Within PET-OMat-S (machine-learned potential), Eu$_4$MgIn$_3$ (space group R$\bar{3}$m) (using the Ca$_4$MgIn$_3$ cell parameters) is found to have a bulk modulus of 40 GPa.

Within PET-OMAD-S (machine-learned potential), BeCu2SiS4 (space group Aem2) is found to have a bulk modulus of 92 GPa.